r²SCAN gives O trapped at a vacancy of B in TiB2 (P6/mmm) (O next to 1 B, including the vacancy's formation, O taken from O2 gas, removed B referred to the pure element) (remark: not checked against measurements) a solution energy without ZPE correction of 2.45 eV and a ZPE-corrected solution energy of 2.49 eV.
scalar-relativistic LDA gives an isolated F⁰–Cu⁰ atom pair (lowest electronic state found, relative to the separate atoms) (remark: not checked against measurements) an interatomic potential at 0.15 Å of 8892.8 eV, an interatomic potential at 0.2 Å of 5038.1 eV, an interatomic potential at 0.25 Å of 3151.8 eV, an interatomic potential at 0.3 Å of 2123.4 eV, an interatomic potential at 0.35 Å of 1444.2 eV and an interatomic potential at 0.4 Å of 984.7 eV.
r2SCAN+rVV10 gives the reaction H* + H* → H2(g) (recombinative desorption; both atoms leave one Si atom) with both atoms from the first of two neighbouring top atoms that aren't dimerised (SiH-H and SiH-H) on H-covered Ge(001)-2×1, with its top layer of Si (2.56 nm² cell) (remark: the saddle covers only part of the step) a ZPVE correction to the activation barrier of -0.11 eV.
rev-vdW-DF2 gives the band of the C-Si stretch of SiH3 bonded to C (mixed with the motion of the slab's own bonds; one mode per cell) at the reacting site after the step SiH4(g) → SiH3* + H* (at two bonded surface atoms (bare Si and bare C)) on 4H-SiC(11-20) surface with all other sites capped by H (1.1 nm² cell) (remark: the product may have lower forms) a harmonic frequency ω of 740 cm^-1.
scalar-relativistic r2SCAN gives an isolated pair of neutral S and Cs atoms (lowest electronic state found) an E(next) − E(lowest) for the electron configurations found at R = 0.25 Å of 0.55 eV, an E(next) − E(lowest) for the electron configurations found at R = 0.3 Å of 0.21 eV, an E(next) − E(lowest) for the electron configurations found at R = 0.4 Å of 0.51 eV, an E(next) − E(lowest) for the electron configurations found at R = 0.45 Å of 0.12 eV, an E(next) − E(lowest) for the electron configurations found at R = 0.6 Å of 0.06 eV and an E(next) − E(lowest) for the electron configurations found at R = 0.9 Å of 0.98 eV.
r2SCAN+rVV10 gives monoclinic (P21/c) ZrO2 with La on 6.25% of the cation sites and compensating vacancies on 1.56% of the O sites (clamped to the polar phase's (111) plane at +3% biaxial strain, in its own lowest orientation, one quasi-random Zr30La2O63 cell) a mean Born charge of lanthanum of 4.34 e, a mean Born charge of zirconium of 5.29 e and a mean Born charge of oxygen of -2.66 e.
HSE06 gives a zinc interstitial defect (Zn_{i}) in ordered Hf0.5Zr0.5O2 (Pc) (an ordered alloy, in the lowest form on its migration path) (remark: a rival form or path lies close; not checked against measurements) a relaxation volume in charge state 0 of 12.0 Å³.
r2SCAN+rVV10 gives the etch step (*Si)2(*SiH)SiH + HCl(g) → (*Si)(*SiH)SiHCl + *SiH (HCl breaking the Si-Si back bond; biaxially strained by +2%) on (100) silicon with a 2×1 dimer reconstruction and every dimer atom singly H-terminated (1.23 nm² cell) a r(Si–Cl) (newly formed bond, product) of 2.08 angstrom and a r(Si–H) (newly formed bond, product) of 1.48 angstrom.
r²SCAN predicts that the pair formed by an off-center O_Ir substitutional defect and an interstitial H atom in iridium (Ir) (Fm-3m) (108-site supercell, 5.18 Å apart, sharing no host neighbours, H beside 6 Ir, O beside 3 Ir) (remark: not checked against measurements; may include binding to the vacancy beside O) has an E_bind (> 0 attractive, < 0 repulsive) of 0.025 eV.
PBEsol ΔSCF on r2SCAN+rVV10 geometries gives a surface Ru atom (bonded to 6 Al and 4 Ru, and to O of the adsorbate; level with the adsorbate-free surface's top heavy atom; one of 2 alike) beside reacted RuO4 (split into O2Ru (on Al and Ru) and 2 × O (on Al and Ru)) on pristine RuAl (110) facet (coverage 1.00 per nm²) (remark: its lab check passed, but had no case like this; other products may be lower) an E_B(Ru 3d5/2) − E_B(substrate Ru 3d5/2) of 0.30 eV.
scalar-relativistic PBE0 predicts that an isolated pair of neutral Li and Ta atoms (lowest electronic state found, relative to the separate atoms) (remark: not checked against measurements) has an interatomic potential at 0.4 Å of 687.9 eV, an interatomic potential at 0.45 Å of 493.5 eV, an interatomic potential at 0.5 Å of 360.6 eV and an interatomic potential at 0.6 Å of 203.3 eV.
r2SCAN-D4/SMD//B3LYP-D4 gives the aqueous reaction HF + SiHF(OH)2 → SiF2(OH)2 + H2 (undissociated molecules at 1 mol/L in pure water, no explicit solvent) (remark: checked against only a few measurements; the continuum hydrates HF too weakly) a reaction free energy at 25 °C of -125.7 kJ mol⁻¹.
PBEsol gives a palladium-on-titanium substitution (PdTi) in rocksalt titanium(III) nitride (Fm-3m) (remark: not checked against measurements) a ΔE^f (hydrostatic, ΔV/V_0 = -1.5%) of 139 meV, a ΔE^f (hydrostatic, ΔV/V_0 = +1.5%) of -137 meV, a formation energy relative to the unstrained crystal at -2% biaxial strain in the (001) plane, most stable orientation of 191 meV, a formation energy relative to the unstrained crystal at +2% biaxial strain in the (001) plane, most stable orientation of -354 meV, a formation enthalpy change with uniaxial loading along [100] to -1% strain, for the preferred defect orientation of 43 meV and a formation enthalpy change with uniaxial loading along [100] to +1% strain, for the preferred defect orientation of -95 meV.
PBE0-D3(BJ)//ωB97X-D3(BJ) gives the gas-phase ion-pair formation e⁻ + MoCl4(NEtMe) → MoCl3(NEtMe)⁺ + Cl⁻ + e⁻ (remark: not checked against measurements) a thermochemical threshold at 0 K of 6.20 eV.
harmonic transition-state theory on RPBE//rev-vdW-DF2 predicts that SiH4* dissociation to SiH3* + H* on Br/Mo(110) with 3.6 Br atoms/nm² (1.12 nm² cell) (remark: an adsorbed state may be short-lived; it may split as it lands) has a log10 of the rate constant of the forward reaction in s⁻¹ at 200 °C of 12.3, a log10 of the rate constant of the forward reaction in s⁻¹ at 300 °C of 12.4 and a log10 of the rate constant of the forward reaction in s⁻¹ at 400 °C of 12.4.
r²SCAN gives a missing nitrogen atom near the interface of Al0.25Ga0.75N coherently grown on GaN(0001) (6.2 Å into the GaN from interface 2, the N face, (000-1), of GaN against Al0.25Ga0.75N, at a site bonded to 4 Ga, Fermi level at the VBM of GaN, against N2 molecules) (remark: one site in one model; not checked against measurements) a ΔH_f (q = +3) of 2.00 eV, a ΔH_f (q = +2) of 1.94 eV, a ΔH_f (q = +1) of 1.83 eV, a ΔH_f (q = 0) of 4.27 eV and a ΔH_f (q = -1) of 6.87 eV.
r2SCAN-D4//ωB97X-D3(BJ) predicts that the gas-phase ion-pair formation e⁻ + 4-CF3C6H4NH2 → C7H4F3⁺ (SMILES FC(F)(F)c1cc[c]cc1) + NH2⁻ + e⁻ (parent molecule: 4-(trifluoromethyl)aniline) (remark: not checked against measurements) has a thermochemical threshold at 0 K of 12.44 eV.
detailed balance with unit sticking on r2SCAN+rVV10//rev-vdW-DF2 gives SiH2Cl2 adsorbed on Si/Ti-terminated Ti5Si3(0001) (remark: the same calculation in rev-vdW-DF2 missed its lab check on binding energies; run without spin, with rev-vdW-DF2's change with spin added; the program warned about an electronic state; some starts fell apart, so it may be short-lived) a log10(k_des/s⁻¹) at 200 °C of -12.4, a log10(k_des/s⁻¹) at 300 °C of -7.3 and a log10(k_des/s⁻¹) at 400 °C of -3.7.
TASK on r2SCAN geometries predicts that Bi-doped Si (Fd-3m, 7.7×10²⁰ cm⁻³, 1.56 at.% substitutional Bi) (periodic array of neutral dopants, at the undoped r2SCAN lattice, no spin-orbit coupling) (remark: the same calculation in HSE06 missed its lab check) has a calculated bandgap shift of the undoped host with the same number of added electrons and a uniform compensating background of -0.018 eV, an electron optical mass in the jellium-doped pure host at equal carrier density of 0.348 m_0 and an intraband plasma frequency of the pure host at equal electron doping with a homogeneous neutralizing background of 1.75 eV.
HSE06 gives C on Si's site next to Ge on Si's site in α-quartz SiO2 (P3221) (charge +1, spin 1/2, about C1 symmetry) a total spin-up minus spin-down population of the C atoms of 0.00 electrons, a total spin-up minus spin-down population of the Ge atoms of 0.00 electrons, a total spin-up minus spin-down population of the O atoms of 1.00 electrons and a total spin-up minus spin-down population of the Si atoms of 0.00 electrons.
r2SCAN+rVV10 gives a free-standing (100) slab of polar orthorhombic (Pca21) HfO2 with 6 cation layers (polar axis c, with 2 HF taken up on each face per 25 Å² cell) (remark: the same calculation in HSE06 missed its lab check; sensitive to the arrangement of H; the k-mesh can miss a band edge) an IP (bulk VBM, average of both sides) of 7.59 eV.
r2SCAN + transition-state theory gives H_i in low-density a-InGaZnO4 (ρ = 5.24 g/cm³) (168-atom sample no. 6) (remark: a learned potential made the glass; the activation energy is too high, to judge by measurements) an E_a(D) of the defect (q = +1, 100–400 °C) of 1.48 eV and a log₁₀(D₀ / cm² s⁻¹) for charge state +1, 100–400 °C of -1.3.
a collision-limit estimate on ωB97M-V//PBE0-D3(BJ) with Lindemann falloff gives the gas-phase reaction Mo(acac)3 → Mo(acac)2 + acac (acac: acetylacetonate) (remark: not checked against measurements) a common logarithm of an upper bound to k in s⁻¹ at 300 °C, N2 bath gas at 100 Pa of -14.8.
r2SCAN ΔSCF on HSE06 geometries gives an O atom (bonded to 2 Si at 1.77 to 1.79 Å and 1 Al at 1.91 Å; 4.6 Å from the defect's centre; 0.4 Å into the amorphous Al2O3 from the interface) at an O vacancy (charge +2; 0.6 Å into the amorphous Al2O3 from the interface) in a stack of amorphous Al2O3 on an amorphous SiO2 substrate (remark: atoms' shifts narrowly missed their lab check; one small model of the interface) a defect-induced shift in the O 1s binding energy of the same atom of 3.04 eV.
ωB97M-V/SMD//B3LYP-D4 with no outer waters predicts that aqueous [CeCl2(H2O)6]²⁺ (square antiprismatic, singlet) has a Ce–Cl Wiberg bond index of 1.06, a minimum cerium–water Wiberg bond index of 0.39 and a largest Wiberg index between cerium and any aqua ligand of 0.42.
rev-vdW-DF2 predicts that CH3C(CH3)N on the Ni/Si-terminated NiSi(010) surface (b < a < c setting) has a shortest interfacial N–Si bond, adsorbate N to surface Si of 1.90 angstrom, an intra-adsorbate C–C bond length of 1.49 angstrom and a d(C–N) in the adsorbate of 1.30 angstrom.
r2SCAN+rVV10//rev-vdW-DF2 gives decomposition of adsorbed CHCOH to adsorbed COH and adsorbed CH on the Rh(111) surface (remark: the same calculation in rev-vdW-DF2 missed its lab check; no saddle, as the path falls straight to the products; the slab's lower magnetic state isn't used) an E_a along the proposed path (from the adsorbed reactant) of 0.40 eV and a barrier along the proposed path, relative to the gas-phase reactant of -3.42 eV.
LAK on r2SCAN geometries gives an H atom (neighbours Zn at 1.63 Å (which has 3 O), Zn at 1.66 Å (3 O); nearest O at 2.49 and 2.58 Å) at interstitial H (charge -1; as H on metal; nearest metals Zn at 1.6 Å, Zn at 1.7 Å, Zn at 2.9 Å, In at 2.9 Å and Ga at 3.0 Å) in amorphous In-Ga-Zn oxide (In:Ga:Zn = 5:1:3) (remark: such values missed their lab check, which had only other elements; a learned potential made the glass; usually not the lowest form at this charge) a nuclear quadrupole coupling constant C_Q of ²H of 0.092 MHz and an EFG asymmetry parameter η of 0.11.
r²SCAN gives F on O's site next to Ge on Zr's site in monoclinic ZrO2 (P21/c) (charge -1, on the O site with 3 Zr at 2.05 to 2.16 Å) a Bader charge on a single O atom at 3.6 Å from the defect centre, the lower of 2 distinct values there of -1.37 e, a 2-atom average QTAIM charge for the higher-valued of 2 kinds of O site 3.6 Å from the defect centre of -1.31 e, an atoms-in-molecules (AIM) charge of one oxygen atom 3.8 Å from the defect's center of -1.36 e and an average net Bader charge of 2 oxygen atoms at a distance of 5.0 Å from the defect centre of -1.30 e.
PBEsol predicts that a free-standing wire, 1.26 nm across and running along [110], of platinum (Pt) (Fm-3m) (23 atoms per repeat) has a bond deficit of the ideal cut normalised to the bulk bond count (r_cut = 3.32 Å) of 20 % and an undercoordinated atom fraction (as cut, before relaxation) of 61 %.
PBEsol gives antipolar orthorhombic (Pbca) ZrO2 with Sc on 12.5% of the cation sites and F on 6.25% of the anion sites (stress-free, one quasi-random Zr28Sc4O60F4 cell) (remark: not checked against measurements) a ΔE relative to the polar Pca2_1 phase of -8.7 meV per formula unit.
transition-state theory on optB88-vdW//r2SCAN+rVV10 (no better than guessing on published processes) gives the initial uptake of (cyclopentadienyl)tris(dimethylamido)hafnium after the inhibitor 1,2,4-triazole (100 Pa; a full layer wherever it stays) on bare Cu(111) versus amorphous SiO2 with 4.1 OH per nm² (precursor at 10 Pa) (remark: r2SCAN+rVV10 missed its lab check on sticking probabilities; first steps on ideal surfaces, not a film's selectivity; one patch of a glass that a learned potential made; the limits are for a further step that takes 1 s or no time; the slab has a lower form; this approach missed its lab check on selectivity; uptake on Cu(111) is rough) a lower estimate of log10 of the relative uptake rate, Cu(111) vs. SiO2, at T = 150 °C of -3.8, a lower estimate of log10 of the relative uptake rate, Cu(111) vs. SiO2, at T = 250 °C of -4.3, an upper limit of log10(R_Cu(111)/R_SiO2) for uptake at 150 °C of 0.0 and an upper limit of log10(R_Cu(111)/R_SiO2) for uptake at 250 °C of 0.0.